Computed values

r2SCAN ΔSCF on r2SCAN+rVV10 geometries run on fluorinated wurtzite ZnO(10-10) slab, 11.9 F per nm², surface Zn atom (bonded to 2 O and 2 F, and to F of the adsorbate; 2.7 Å below the adsorbate-free surface's top heavy atom) beside reacted ClF3 (split into ClF2 (on O and Zn) and F (on Zn)), θ = 0.75 nm⁻² (remark: its lab check passed, but had no case like this; the surface is metastable, as it has a lower form; its calibration, in a metal, may not carry over; other products may be lower) finished: Zn 2p3/2 BE (vs. E_vac of the adsorbate-free surface, one-point calibration to experiment) = 1028.87 eV